With HSE06 hybrid DFT, we obtain for V_O in an Mo(110)/m-HfO₂(010)/Mo(110) stack (6.2 Å from the electrode's outer plane at interface 1, in the monoclinic HfO2, at a site bonded to 3 Hf, 9.4×10¹³ per cm²) (remark: one site in one model; only metastable here; another charge is nearly as low) a charge state adopted at the electrode's Fermi energy of 1 e, a Bader charge transfer from defect to electrode, in electrons gained by the electrode of 0.24 and a shortest Hf–Hf interatomic distance across the vacancy of 3.51 Å.

With HSE06 hybrid DFT, we obtain for V_O in Pt(111)/a-HfO₂/Pt(111) (5.2 Å from the electrode's outer plane at interface 2, in the amorphous HfO2, at a site bonded to 4 Hf, 9.9×10¹³ per cm²) (remark: one site in one model; run without spin) a charge state adopted at the electrode's Fermi energy of 2 e, a Bader charge transfer from defect to electrode, in electrons gained by the electrode of 0.90 and a shortest Hf–Hf interatomic distance across the vacancy of 3.20 Å.

Calculations on substitutional La on the Zr site in the TiN(001)/m-ZrO₂(010)/TiN(001) metal–insulator–metal stack (10.7 Å from the electrode's outer plane at interface 2, in the monoclinic ZrO2, at a site bonded to 7 O, 9.2×10¹³ per cm²) with LAK (remark: one site in one model) yield a charge state adopted at the electrode's Fermi energy of -1 e, a Bader charge transfer from defect to electrode, in electrons gained by the electrode of -0.38 and a net atomic charge of La from Bader analysis of 2.17 e.

With HSE06 hybrid DFT, we obtain for an O vacancy in a stack of orthorhombic Hf0.5Zr0.5O2 between W(001) electrodes (6.5 Å from the electrode's outer plane at interface 2, in the orthorhombic Hf0.5Zr0.5O2, at a site bonded to 2 Hf + 1 Zr, 7.5×10¹³ per cm²) (remark: one site in one model) a charge state adopted at the electrode's Fermi energy of 2 e, a Bader charge transfer from defect to electrode, in electrons gained by the electrode of 0.53 and a shortest Hf-Zr distance across the vacancy of 3.77 Å.

With HSE06 hybrid DFT, we obtain for La-for-Hf substitution in a monoclinic HfO₂(010) stack with TiN(001) electrodes on both sides and 3.7 extra O per nm² (10.8 Å from the electrode's outer plane at interface 2, in the monoclinic HfO2, at a site bonded to 7 O, 9.4×10¹³ per cm²) (remark: one site in one model) a charge state adopted at the electrode's Fermi energy of -1 e, a Bader charge transfer from defect to electrode, in electrons gained by the electrode of -0.41, a minimum bond length at the La atom (La–O bond) of 2.24 Å and a net atomic charge of La from Bader analysis of 2.18 e.

With r2SCAN meta-GGA, we obtain for F on O's site in a stack of amorphous Al2O3 between W(110) electrodes with 6.2 more O per nm² (8.6 Å from the electrode's outer plane at interface 1, in the amorphous Al2O3, at a site bonded to 3 Al, 8.8×10¹³ per cm²) (remark: one site in one model) a charge state adopted at the electrode's Fermi energy of 1 e, a Bader charge transfer from defect to electrode, in electrons gained by the electrode of 0.46, a net atomic charge of F from Bader analysis of -0.93 e and a minimum bond length at the F atom (F–Al bond) of 1.78 Å.

Calculations on an oxygen vacancy in an O-rich Mo(110)/a-Al₂O₃/Mo(110) stack (6.2 additional O per nm²) (5.9 Å from the electrode's outer plane at interface 2, in the amorphous Al2O3, at a site bonded to 3 Al, 8.9×10¹³ per cm²) with LAK (remark: one site in one model) yield a charge state adopted at the electrode's Fermi energy of 0.00 e.

With LAK, we obtain for an oxygen vacancy in an O-rich Ru(0001)/a-SiO₂/Ru(0001) stack (1.1 additional O per nm²) (6.0 Å from the electrode's outer plane at interface 1, in the amorphous SiO2, at a site bonded to 2 Si, 10.5×10¹³ per cm²) (remark: one site in one model) a charge state adopted at the electrode's Fermi energy of 0.00 e.

Calculations on an O vacancy in a stack of amorphous HfO2 and amorphous SiO2 between TiN(001) electrodes with 1.7 more O per nm² (6.5 Å from the electrode's outer plane at interface 1 (with the amorphous HfO2), in the amorphous HfO2, at a site bonded to 3 Hf, 8.6×10¹³ per cm²) with HSE06 hybrid DFT (remark: one site in one model) yield a charge state adopted at the electrode's Fermi energy of 0.00 e, a Bader charge transfer from defect to electrode, in electrons gained by the electrode of 0.00 and a shortest Hf–Hf interatomic distance across the vacancy of 3.27 Å.